First-principles data

## Ga2O3 (amorphous), O atom (bonded to 3 Ga; 3.82 Å from the defect) at interstitial H (charge -1; as a hydroxyl; nearest metals Ga at 2.5 Å, Ga at 2.6 Å, Ga at 3.1 Å, Ga at 3.1 Å and Ga at 3.2 Å)
r2SCAN meta-GGA results
remark: not checked against measurements; a learned potential made the glass; metals trap two of the electrons; includes a lasting rearrangement of the glass; without the cell's charged background, about 0.2 eV higher per unit of positive charge; with the core hole its sign may differ
initial-state contribution to the O 1s binding energy shift from the average over O atoms in the defect-free film: -0.02 eV
initial-state O 1s core-level shift (CLS) from the same atom's binding energy in the pristine structure: -0.04 eV

## amorphous indium gallium zinc oxide with an atomic ratio of In:Ga:Zn = 2:3:1, Zn atom (bonded to 4 O; 3.42 Å from the defect) at an O vacancy with one H 2.5 Å away (charge -1; as H on metal; the missing O was bonded to 2 Ga and 1 Zn; the metals nearest to the vacant site are Ga at 1.4 Å, Zn at 1.6 Å, Ga at 2.9 Å, Ga at 3.4 Å and Zn at 3.4 Å)
r2SCAN meta-GGA results
remark: not checked against measurements; a learned potential made the glass; metals trap two of the electrons, and in HSE06 such forms are almost never as stable as charge +1; without the cell's charged background, about 0.2 eV higher per unit of positive charge; with the core hole its sign may differ
initial-state contribution to the Zn 1s binding energy shift from the average over Zn atoms in the defect-free film: 0.12 eV
initial-state Zn 1s core-level shift (CLS) from the same atom's binding energy in the pristine structure: 0.05 eV

## hydroxylated (0001) surface of wurtzite ZnO with 5.6 bridging OH groups per nm², surface O atom (bonded to 2 Zn, and to Zn of the adsorbate; 0.3 Å above the adsorbate-free surface's top heavy atom) beside the adsorbed product of the step O-ZnEt* + OH → O-Zn(OH)* + Et (earlier: ZnEt2 binds at O-H and loses Et as C2H6), areal coverage of 0.92 per square nanometer
r2SCAN on r2SCAN+rVV10 geometries results
remark: the slab has an unscreened polarization field; the product may have lower forms
ground-state q_Bader(O): -1.22 e
Bader charge on O in the core-hole state, including the charge of the hole: -0.77 e

## scission of SiH3N(CH3)2* into N(CH3)2* and SiH3* on Si-terminated MoSi2 (112) in its tetragonal form, precovered with 19.4 Mo atoms per nm², periodic surface cell of 1.24 square nanometres
rev-vdW-DF2 results
remark: this method missed its lab check on clean surfaces' barriers; the barrier may be too high, as the path starts above the reactants' lowest state; the surface itself rearranges; the layer rearranges into a higher form than its reference, and a lower one may exist; it binds differently on the clean surface
change in transition-state energy from the clean surface, with both energies relative to the gas: -1.61 eV

## monoclinic ZrO2, Ga(Zr) center, total spin moment of 3 μB in the +2 charge state and 2 μB in the +1 charge state
HSE06 hybrid DFT results
remark: the same atoms are lower as another defect; the host itself traps this carrier about as well
(+2/+1) level relative to the valence band maximum: 0.30 eV
(+2/+1) level's depth below the conduction band minimum: 4.99 eV

## amorphous indium gallium zinc oxide with an atomic ratio of In:Ga:Zn = 1:1:4, Zn atom (bonded to 5 O at 1.92 to 2.39 Å), quenched sample no. 5, free of defects
r2SCAN meta-GGA results
remark: such values missed their lab check; a learned potential made the glass
⁶⁷Zn quadrupole coupling C_Q (eQV_zz/h): -26.9 MHz
electric field gradient asymmetry parameter: 0.13

## amorphous indium gallium zinc oxide with an atomic ratio of In:Ga:Zn = 3:2:1, O atom (neighbours Ga at 1.91 Å (which has 3 O), In at 2.20 Å (6 O), In at 2.25 Å (6 O), In at 2.27 Å (6 O); 2.53 Å from the defect) at an O vacancy with one H 2.0 Å away (charge -1; as H on metal; the missing O was bonded to 3 In and 1 Ga; the metals nearest to the vacant site are Ga at 1.8 Å, In at 1.8 Å, In at 2.2 Å, In at 2.4 Å and Ga at 3.8 Å)
HSE06 on r2SCAN geometries results
remark: such values missed their lab check; a learned potential made the glass; it may ionize in a larger cell; metals trap two of the electrons, and in HSE06 such forms are almost never as stable as charge +1; the sign means little, as η is near 1
oxygen-17 quadrupolar coupling C_Q: 1.77 MHz
electric field gradient asymmetry parameter: 0.77

## amorphous In-Ga mixed oxide with a molar In-to-Ga ratio of 2:1, Ga atom (neighbours O at 1.90, 1.95, 1.97, 2.00, 2.14 and 2.22 Å; nearest metal Ga at 2.89 Å; 2.63 Å from the defect) at interstitial H (charge +1; as a hydroxyl; nearest metals In at 2.6 Å, Ga at 2.6 Å, In at 2.7 Å, In at 2.8 Å and In at 3.5 Å)
LAK ΔSCF on r2SCAN geometries results
remark: not checked against measurements; a learned potential made the glass; without the cell's charged background, about 0.2 eV higher per unit of positive charge
Ga 2p XPS binding energy shift vs. the mean over Ga atoms in the defect-free film: 0.21 eV

## amorphous In-Ga mixed oxide with a molar In-to-Ga ratio of 1:2, O atom (neighbours Ga at 1.81 Å (which has 5 O), Ga at 1.87 Å (5 O), In at 2.05 Å (7 O)), quenched, defect-free, sample ID 1, 1 eV broadening applied, energy calibrant: measured ZnO peak
r2SCAN with half a core hole results
remark: such values missed their lab check; a learned potential made the glass
O K-edge absorption onset at a cross section of 0.25 Mb: 532.61 eV
centroid energy of the O K-edge absorption spectrum between 528 and 548 eV: 539.54 eV
O K-edge XANES peak energy (peak 1 of 3): 535.3 eV
hν at the 2nd of 3 O K-edge absorption maxima: 538.4 eV
energy position of peak 3 of 3 in the O K-edge absorption spectrum: 540.7 eV

## Cl on O's site in amorphous In-Ga-Zn oxide (In:Ga:Zn = 3:1:1)
HSE06 hybrid DFT results
remark: a learned potential made the glass; not checked against measurements
SD over sites of the energy of incorporation from ½Cl2 into an existing oxygen vacancy (charge 0 before, +1 after, Fermi level at the conduction band edge): 0.55 eV
SD over sites of the energy of incorporation from ½Cl2 into an existing oxygen vacancy (charge +2 before, +1 after, Fermi level at the conduction band edge): 0.64 eV

## Si-Si bond of SiH-Si at a corner of an H-terminated ten-atom silicon cluster (a (111) surface model), oxidized by H2O2 in the presence of NH3 in water, 1 mol dm⁻³ preassociated etchant, 3 further water molecules treated explicitly, oxidation in more than one elementary step
ωB97M-V/SMD//B3LYP-D4 results
remark: this method missed its lab check
gas-phase electronic contribution to ΔG‡ at 25 °C: 21.1 kJ mol⁻¹
continuum solvation contribution to the Gibbs energy of activation at 25 °C: -7.2 kJ mol⁻¹
ZPE correction to the activation free energy at 25 °C: 4.6 kJ mol⁻¹
thermal contribution to the activation enthalpy (excluding zero-point energy) at 25 °C: 1.4 kJ mol⁻¹
entropy correction (-TΔS) to the Gibbs activation energy at 25 °C: 55.0 kJ mol⁻¹

## CaF2 [Fm-3m], interstitial Sn, in the lowest form on its migration path
DD-r2SCAN results
remark: depends on the cell's size; a rival form or path lies close; not checked against measurements
Ω_rel at q = 0: 32.2 Å³